interstitial C near the SiO2/4H-SiC interfaces on both polar faces (model 3), 0.6 Å into the amorphous SiO2 from interface 2, the C face, (000-1), of 4H-SiC against SiO2, bonded to 1 C + 1 O at charge +2, bonded to 1 C + 1 H + 1 O + 1 Si at charge -2; HISS (remark: one site in one model; includes a wider rearrangement of the stack; the defect moves or rebonds away from this site; the same calculation in HSE06 missed its lab check); ε(0/-2) − E_VBM, 4H-SiC: 3.65 eV